DFT results

Tl3HoEr2Te6 (space group C2/m)
functional: r²SCAN+rVV10
hole effective mass perpendicular to the ab plane: 0.15 m₀
a-axis hole mass mh,a: 0.28 m₀
mh* along b: 0.28 m₀

C₈H₁₀N₄NiO₆ (space group P2₁/c)
functional: r²SCAN+rVV10
magnetic polarization J: 0.092 T

NiCr3P6Te2O24 (space group P1)
functional: r²SCAN+U
average Bader charge of Ni: 1.44 e
average Bader charge of Cr: 2.02 e
average Bader charge of P: 3.88 e
average Bader charge of Te: 2.18 e
average Bader charge of O: -1.46 e

GaSi₆₄ (space group P-43m)
functional: r²SCAN
electric field gradient Vzz at Ga: 0.00 ×10²¹ V/m²